Calculated properties

formula; symmetry; system; method; unrelaxed defect formation energy [eV]; total magnetic moment change ΔM [Bohr magnetons]
MgMoN2; P63/mmc; neutral Mg vacancy, Mg-rich; r²SCAN; 2.85; 0.0